Simulation summary

| crystal | case | method | remark | result |
|---|---|---|---|---|
| hydroxylated (001) face of anatase-phase TiO₂ bearing 4.7 terminal OH groups per square nanometer | surface Ti atom (bonded to 5 O, and to N of the adsorbate; 1.6 Å below the adsorbate-free surface's top heavy atom) beside intact adsorbed benzotriazole, coverage 0.78 × 10¹⁴ cm⁻² | PBEsol ΔSCF on r2SCAN+rVV10 geometries | its lab check passed, but had no case like this; the real surface's full reconstruction is left out; its calibration, in a metal, may not carry over; less sure for a transition metal in a compound | EB(Ti 2p3/2) (adsorbate-free surface E_vac = 0, calibrated to one experimental line) 463.04 eV |
| clean (100) surface of TiN | surface Ti atom (bonded to 5 N, and to Cl of the adsorbate; level with the adsorbate-free surface's top heavy atom; one of 3 alike) beside reacted GaCl3 (split into ClGa (on Ti) and 2 × Cl (on Ti)), coverage 0.86 × 10¹⁴ cm⁻² | PBEsol ΔSCF on r2SCAN+rVV10 geometries | its lab check passed, but had no case like this; its calibration, in a metal, may not carry over; other products may be lower | Ti 2p3/2 binding energy (referenced to the Fermi level, calibrated to one measured line) 455.08 eV |